Simulation summary

formula; theory; remark; reaction energy for separately adsorbed reactants and products [eV]
the reaction cyclo[C(CH2CH3)CH2CH2CHCHCH]* → cyclo[C(CH2CH3)CH2CHCHCHCH]* + H* on Mo(111); optB88-vdW//rev-vdW-DF2; not checked against measurements; -0.21